Calculated properties

With r2SCAN + T-matrix and Boltzmann transport, we obtain for an interstitial tantalum atom in 4H-silicon carbide (4H, q = +3, without phonon-carrier scattering, isotropic average) (remark: this method missed its lab check on dopants that give free carriers; the defect's scattering is probably a little low) a lattice heat conductivity for 1 × 10¹⁷ defects per cubic centimetre at 300 K of 421 W/(m K), a lattice thermal conductivity at 300 K for a defect concentration of 1 × 10¹⁸ cm⁻³ of 376 W/(m K), a lattice thermal conductivity (LTC) with 1 × 10^19 defects/cm^3 at T = 300 K of 252 W/(m K) and a κ_latt(300 K) at a defect concentration of 1×10²⁰ cm⁻³ of 98.7 W/(m K).
Calculations on lanthanum substituting for gallium in corundum-type gallium oxide (1 x 10^20 uncharged defects per cm³, lanthanum relaxed away from the ideal site, mean over crystal directions) with PBEsol (partly with r2SCAN force constants) + T-matrix and Boltzmann transport (remark: the same calculation in r2SCAN missed its lab check; the change in the bonds probably reaches beyond the atoms calculated) yield a κ_L (300 K, defect mass perturbation only) of 14.2 W/(m K) and a κ_lat at 300 K with the defect modeled as a pure force-constant perturbation of 13.5 W/(m K).
With PBEsol (partly with r2SCAN force constants) + T-matrix and Boltzmann transport, we obtain for carbon substituting for oxygen in sapphire (alumina) (defect conc. 1E20/cm³, zero charge, 2 unpaired e⁻, directional avg.) (remark: the same calculation in r2SCAN missed its lab check; leaves out scattering by the defect's spin or reorientation) a κ_L (300 K, defect mass perturbation only) of 36.3 W/(m K) and a κ_lat at 300 K with the defect modeled as a pure force-constant perturbation of 33.9 W/(m K).
With HSE06 (partly with r2SCAN force constants) + T-matrix and Boltzmann transport, we obtain for bismuth substituting for arsenic in indium arsenide (charge state q = 0) (remark: the same calculation in r2SCAN missed its lab check) a lattice heat conductivity for 1 × 10¹⁷ defects per cubic centimetre at 300 K of 27.2 W/(m K), a lattice thermal conductivity at 300 K for a defect concentration of 1 × 10¹⁸ cm⁻³ of 26.5 W/(m K), a lattice thermal conductivity (LTC) with 1 × 10^19 defects/cm^3 at T = 300 K of 22.8 W/(m K), a κ_latt(300 K) at a defect concentration of 1×10²⁰ cm⁻³ of 14.9 W/(m K) and a lattice part of the thermal conductivity at 300 K with 1 × 10²¹ defects per cm³ of 7.27 W/(m K).
Calculations on Pd on Ga's site in wurtzite GaN (space group P63mc) (neutral, 3 unpaired electrons, 1e20 defects/cm³, averaged over directions) with r2SCAN + T-matrix and Boltzmann transport (remark: this method missed its lab check; leaves out scattering by the defect's spin or reorientation) yield a phonon thermal conductivity at 300 K with mean free paths limited to 20 nm by boundary scattering of 16.8 W/(m K), a phonon thermal conductivity at 300 K with mean free paths limited to 100 nm by boundary scattering of 36.7 W/(m K) and a phonon thermal conductivity at 300 K with mean free paths limited to 1000 nm by boundary scattering of 68.7 W/(m K).
Calculations on an interstitial iron atom in cubic boron arsenide (net charge: +1, unpaired electrons: 3, free-carrier scattering omitted) with HSE06 (partly with r2SCAN force constants) + T-matrix and Boltzmann transport (remark: the same calculation in r2SCAN missed its lab check on dopants that give free carriers; leaves out scattering by the defect's spin or reorientation; rough, as its electronic state depends on the k-points) yield a lattice heat conductivity for 1 × 10¹⁷ defects per cubic centimetre at 300 K of 1570 W/(m K), a lattice thermal conductivity at 300 K for a defect concentration of 1 × 10¹⁸ cm⁻³ of 1230 W/(m K), a lattice thermal conductivity (LTC) with 1 × 10^19 defects/cm^3 at T = 300 K of 477 W/(m K), a κ_latt(300 K) at a defect concentration of 1×10²⁰ cm⁻³ of 138 W/(m K) and a lattice part of the thermal conductivity at 300 K with 1 × 10²¹ defects per cm³ of 55.2 W/(m K).
Calculations on antimony substituting for magnesium in magnesium oxide (defect charge -1, carrier-phonon scattering not included) with HSE06 (partly with r2SCAN force constants) + T-matrix and Boltzmann transport (remark: the same calculation in r2SCAN missed its lab check on dopants that give free carriers; the defect's scattering is probably a little low; may not be converged in the phonon mesh) yield a lattice heat conductivity for 1 × 10¹⁷ defects per cubic centimetre at 300 K of 54.7 W/(m K), a lattice thermal conductivity at 300 K for a defect concentration of 1 × 10¹⁸ cm⁻³ of 53.1 W/(m K), a lattice thermal conductivity (LTC) with 1 × 10^19 defects/cm^3 at T = 300 K of 44.8 W/(m K), a κ_latt(300 K) at a defect concentration of 1×10²⁰ cm⁻³ of 23.2 W/(m K) and a lattice part of the thermal conductivity at 300 K with 1 × 10²¹ defects per cm³ of 5.84 W/(m K).
Calculations on antimony substituting for indium in indium gallium zinc oxide (space group R3m, #160) (modeled as ordered, q = +2 defects at 1E20/cm³, no phonon scattering by electrons or holes) with HSE06 (partly with r2SCAN force constants) + T-matrix and Boltzmann transport (remark: the same calculation in r2SCAN missed its lab check on dopants that give free carriers; the defect's scattering is probably a little low; the real, disordered material conducts heat much less well) yield a κ_ph(300 K) along c of 16.3 W/(m K).
With PBEsol (partly with r2SCAN force constants) + T-matrix and Boltzmann transport, we obtain for zirconium substituting for indium in indium nitride (charge state +1, free-carrier scattering neglected, defect concentration 1 × 10²⁰ cm⁻³, directionally averaged) (remark: the same calculation in r2SCAN missed its lab check on dopants that give free carriers; the host's gap nearly or wholly closes in this functional) a κ_L (300 K, defect mass perturbation only) of 100 W/(m K).
Calculations on strontium substituting for zinc in zinc oxide (charge state 0, defect concentration 1×10²⁰ cm⁻³, orientational average) with r2SCAN + T-matrix and Boltzmann transport (remark: this method missed its lab check) yield a phonon thermal conductivity at 300 K with mean free paths limited to 20 nm by boundary scattering of 9.32 W/(m K), a phonon thermal conductivity at 300 K with mean free paths limited to 100 nm by boundary scattering of 16.0 W/(m K) and a phonon thermal conductivity at 300 K with mean free paths limited to 1000 nm by boundary scattering of 22.6 W/(m K).
Calculations on Zr on Al's site in wurtzite AlN (space group P63mc) (charge -1, 2 unpaired electrons, no free-carrier scattering, averaged over directions) with HSE06 (partly with r2SCAN force constants) + T-matrix and Boltzmann transport (remark: the same calculation in r2SCAN missed its lab check on dopants that give free carriers; the defect's scattering is probably a little low; leaves out scattering by the defect's spin or reorientation; from a small supercell, whose images affect the defect strongly) yield a lattice heat conductivity for 1 × 10¹⁷ defects per cubic centimetre at 300 K of 338 W/(m K), a lattice thermal conductivity at 300 K for a defect concentration of 1 × 10¹⁸ cm⁻³ of 321 W/(m K), a lattice thermal conductivity (LTC) with 1 × 10^19 defects/cm^3 at T = 300 K of 246 W/(m K), a κ_latt(300 K) at a defect concentration of 1×10²⁰ cm⁻³ of 115 W/(m K) and a lattice part of the thermal conductivity at 300 K with 1 × 10²¹ defects per cm³ of 36.2 W/(m K).
With HSE06 (partly with r2SCAN force constants) + T-matrix and Boltzmann transport, we obtain for tungsten on a lattice site in diamond (carbon) (charge state -1, 1 unpaired electron, free-carrier scattering neglected) (remark: the same calculation in r2SCAN missed its lab check on dopants that give free carriers; leaves out scattering by the defect's spin or reorientation; rough, as its electronic state depends on the k-points; the force constants are rough) a lattice heat conductivity for 1 × 10¹⁷ defects per cubic centimetre at 300 K of 2580 W/(m K), a lattice thermal conductivity at 300 K for a defect concentration of 1 × 10¹⁸ cm⁻³ of 2340 W/(m K), a lattice thermal conductivity (LTC) with 1 × 10^19 defects/cm^3 at T = 300 K of 1430 W/(m K) and a κ_latt(300 K) at a defect concentration of 1×10²⁰ cm⁻³ of 405 W/(m K).